Calculated properties

| compound | case | method | remark | isotropic ¹¹B hyperfine coupling a [MHz] | axial ¹¹B hyperfine coupling b (A∥ = a + 2b) [MHz] |
|---|---|---|---|---|---|
| h-BN | complex formed by O incorporated on the N sublattice and O incorporated on the N sublattice, at the measured lattice, charge -1, spin 1/2, about C1 symmetry, nucleus: B with 3 N at 1.44 to 1.45 Å, 2.3 Å from the atom with the most spin | r²SCAN on HSE06 geometries | in a test radical the isotropic part was over 25% off the all-electron value | 8.66 | 1.52 |